Simulation summary

## H-terminated Si(110) (one H per surface Si atom), band of the umbrella of CH3 bonded to Si (3 modes per cell) at the reacting site after the step Si-H* + SiMe3(NMe2) → Si-SiMe3* + HNMe2, 1.3 nm² cell
r²SCAN+rVV10 results
remark: not checked against measurements; this method's intensities are noisy on Si and Ge, and weak ones by twofold or more; the product may have lower forms
infrared intensity (per cell, field normal to the surface): 6.5 km/mol

## hydroxylated α-cristobalite SiO$_2$(101) (single silanols, 4.9 OH/nm²), band of the bend of OH bonded to Ru and Si (one mode per cell) at the reacting site after the step O-H* + RuCp2 → O-Ru(C5H5)* + CpH, 1.6 nm² cell
r²SCAN+rVV10 results
remark: not checked against measurements; the product may have lower forms
infrared intensity (per cell, field normal to the surface): 5.9 km/mol